Simulation summary

| Compound | Space group | Theory | Bulk modulus [GPa] |
|---|---|---|---|
| monoclinic ScSbSe3 | P21/m, No. 11 | r2SCAN+rVV10 | 33 |